orthorhombic BaYAgSe$_3$ [Cmcm] was studied in r²SCAN+rVV10, where its formation enthalpy equals -1.81 eV/atom.

Within r2SCAN, tetragonal Mo$_3$Si$_4$ [I4/mmm] is found to have a formation enthalpy of -0.41 eV/atom.

orthorhombic Mg$_2$PN$_3$ [Cmc2$_1$] was studied in r²SCAN+rVV10, where its formation enthalpy equals -1.18 eV/atom.

orthorhombic Cs$_2$LiNbO$_4$ [Cmc2$_1$] was studied in r2SCAN, where its formation enthalpy equals -2.46 eV/atom.

AgCrP2Se6 [C2] was studied in r²SCAN+rVV10, where its formation enthalpy equals -0.35 eV/atom.

cubic perovskite cesium calcium fluoride was studied in r²SCAN+rVV10, where its formation enthalpy equals -3.79 eV/atom.

half-Heusler TiFeSb was studied in r2SCAN, where its formation enthalpy equals -0.36 eV/atom.

Within r2SCAN, tetragonal Y$_5$GaSe$_4$ [I4/m] is found to have a formation enthalpy of -1.83 eV/atom.

tetragonal RbSnTe$_2$ [I4/mcm] was studied in r2SCAN, where its formation enthalpy equals -0.67 eV/atom.

Within revTPSS, orthorhombic FeCoP [Pnma] is found to have a formation enthalpy of -0.60 eV/atom.

Within r²SCANh, tetragonal Ag$_{16}$CdZn$_7$Si$_8$Se$_{32}$ [I$\bar{4}$] is found to have a formation enthalpy of -0.52 eV/atom.

MgBeSi2P4 [I-4] was studied in r2SCAN, where its formation enthalpy equals -0.43 eV/atom.

walstromite (BaCa$_2$Si$_3$O$_9$) was studied in HSE06, where its formation enthalpy equals -3.13 eV/atom.

triclinic Ag$_{24}$CrSb$_7$O$_{32}$ [P1] was studied in r2SCAN, where its formation enthalpy equals -0.78 eV/atom.

monoclinic Mg$_4$SiS$_6$ [Cc] was studied in HSE06, where its formation enthalpy equals -1.34 eV/atom.

Within r²SCAN+rVV10, orthorhombic Rh$_2$VTe$_2$ [Pnma] is found to have a formation enthalpy of -0.38 eV/atom.

Within r2SCAN, filled skutterudite Co$_4$SnSb$_{12}$ is found to have a formation enthalpy of -0.05 eV/atom.

triclinic Cu$_8$Si$_3$CS$_{12}$ [P1] was studied in B3LYP, where its formation enthalpy equals -0.43 eV/atom.

triclinic NiGa$_{14}$AlO$_{24}$ [P1] was studied in r2SCAN, where its formation enthalpy equals -2.08 eV/atom.

tetragonal RbTl$_2$In$_2$ [I4/mmm] was studied in r²SCAN+rVV10, where its formation enthalpy equals -0.16 eV/atom.

Nb3S4 [P63/m] was studied in r2SCAN, where its formation enthalpy equals -1.30 eV/atom.

CaZn5 [P6/mmm] was studied in r2SCAN, where its formation enthalpy equals -0.27 eV/atom. As measured, it has a formation enthalpy of -138.1 kJ/mol (ξ).

trigonal InSiSb [P$\bar{3}$m1] was studied in r²SCAN+rVV10, where its formation enthalpy equals 0.10 eV/atom.

Within r2SCAN, rhombohedral Hf$_5$CN$_4$ [R$\bar{3}$m] is found to have a formation enthalpy of -1.78 eV/atom.

orthorhombic Mn$_3$Pd$_5$ [Cmmm] was studied in r2SCAN, where its formation enthalpy equals -0.48 eV/atom.

Within r2SCAN, PtGaSn [F-43m] is found to have a formation enthalpy of -0.54 eV/atom.

triclinic Y$_{16}$ZrRu$_{15}$O$_{48}$ [P$\bar{1}$] was studied in r2SCAN, where its formation enthalpy equals -2.52 eV/atom.

triclinic Bi$_3$In$_4$S$_{10}$ [P$\bar{1}$] was studied in r²SCAN+rVV10, where its formation enthalpy equals -0.64 eV/atom.

Within r²SCAN+rVV10, MgCdS2 [P-4m2] is found to have a formation enthalpy of -1.21 eV/atom.

Within r2SCAN, rhombohedral Sc$_4$TaN$_5$ [R$\bar{3}$m] is found to have a formation enthalpy of -2.01 eV/atom.

CaCdPb [P-62m] was studied in r2SCAN, where its formation enthalpy equals -0.51 eV/atom.

tetragonal CaNi$_4$B$_4$ [P4$_2$/n] was studied in r2SCAN, where its formation enthalpy equals -0.35 eV/atom.